Computed values

With r2SCAN meta-GGA, we obtain for GaCo4Fe2Ti3Ge2 in P3m1 an energy of formation of -0.42 eV/atom. In the lab, LaBr3 (P63/m) shows a formation enthalpy of -218.7 kcal/mol. With r²SCAN+rVV10, we obtain for hexagonal LaBr3 in P63/m an energy of formation of -2.30 eV/atom.